Computed values

Formula; Symmetry; Theory; Mean atomic volume [Å^3/atom]
Ag2CdTiO4 (silver cadmium titanium oxide); P-3m1, no. 164; DFT (PBEsol); 13.4